Calculated properties

Compound; Case; Method; Remark; Lowest segregation energy E_seg,min with respect to the most stable solute site in bulk Ir (negative if bound) [eV]
Ta at the Σ9 (221)[1-10] symmetric tilt grain boundary in fcc Ir; 1.13 solute atoms per nm²; r2SCAN; this method missed its lab check; -0.27